Calculated properties

Compound; Symmetry; System; Theory; Remark; Result
Fe8Al intermetallic; I4/mmm; substitutional cobalt on the iron site (next to 1 Al and 13 Fe), substituted fraction x = 1/24; MACE-MPA-0 (machine-learned potential); -; energy of substitution -0.05 eV
Sb6SeTe8; -; sheet; HSE12; -; VBM depth below vacuum 5.40 eV
A15 Nb3Ge; Pm-3n; Ni substituting for Ge, 1 in 8; r2SCAN meta-GGA; -; energy of substitution 1.40 eV
VNbO4; C2/m; (001) surface, 6.2 Å film; HSE06 hybrid DFT; -; total magnetic moment per atom 0.33 Bohr magnetons per atom
TiCo3Al2; Cmmm; -; DFT (PBEsol); without LO-TO splitting; ω_max(Γ) 403 1/cm
ordered Sn0.2Ge0.2Si0.6; R-3m; -; DFT-LDA; -; computed highest occupied to lowest unoccupied eigenvalue gap 0.036 eV
Ta2NbB6 (tantalum niobium boride); P-31m; substitutional zirconium on the tantalum site, substituted fraction x = 1/6; HISS; -; electronic density of states near the Fermi level (within about 0.4 eV) 0.255 states/eV per atom
CCr3N; Cmcm; substitutional phosphorus on the nitrogen site, substituted fraction x = 1/6; SOGGA; -; electronic density of states near the Fermi level (within about 0.4 eV) 0.870 states/eV per atom
Ba2NiO6Sb; I4/mmm; substitutional strontium on the barium site, substituted fraction x = 1/6; SG4; doubtful: the average over energy may be far from the value at the Fermi level itself, and can even change the other way; electronic density of states near the Fermi level (within about 0.4 eV) 0.382 states/eV per atom
CoS (cobalt(II) sulfide); P-3m1; substitutional bismuth on the cobalt site, substituted fraction x = 1/18; DFT (PBEsol); doubtful: two programs disagree under PBEsol; net spin magnetization integrated over the cell 0.937 μB
Hf2Zr2TaS10 (hafnium zirconium tantalum sulfide); P-3m1; neutral sulfur vacancy (site 5 of 5), supercell of 45 atoms; r²SCAN+D3(BJ); -; "mean outward relaxation of the nearest neighbours around the defect 0.303 Å; largest displacement of a host atom 0.321 Å"
Sc2IrAl intermetallic; P4/mmm; (110)-oriented surface, film 4.7 angstroms in thickness; r2SCAN meta-GGA; -; surface energy per unit area 1.51 J/m2